First-principles data

With DFT-PBE, we obtain for the (001) surface of pyrite-type PtSb2 in Pa-3 (13.1 Å film) a ⟨dNN⟩ of 2.661 Å, a distance between the top and bottom atomic planes of the slab of 11.22 Å and a smallest interatomic separation of 2.644 Å.
With DFT (LDA), we obtain for AsP in R3m a B0 of 69 GPa.
Calculations on the rock-salt lutetium monosulfide (001) surface (10.6 Å film) with DFT-PBEsol yield a γ_surf of 0.77 J/m^2.
Calculations on a neutral H interstitial in Fe2Se3O9 in #176 (28-atom cell, from the pure elements) with WC (remark: not the ground state; doubtful: it includes the strain energy of another functional's geometry) yield a formation energy E_f of -0.93 eV.